Computed values

Mn3Sn (P63/mmc, no. 194) by CHGNet 0.3.0 (machine-learned potential) -> volume 14.9 Å³ per atom
TiSiC2 (P3m1, no. 156), carbon-site nitrogen (site 3 of 6), 16.7% N doping by DFT (LDA) (remark: doubtful) -> net spin moment of the cell 0.000 μB, largest spin moment on one atom 0.000 μB
hexagonal CoNiP by LAK (remark: doubtful: it includes the strain energy of another functional's geometry) -> energy of mixing from Ni2P and Co2P in the P-62m structure 36.77 meV/atom
ZrGeTe4(1 1 0) surface (Cmc21, no. 36), 3.8 Å thick film by DFT-PBEsol -> mean distance to the nearest neighbour 2.682 Å, distance between the film's outermost nuclei 4.284 Å, shortest distance between two atoms 2.591 Å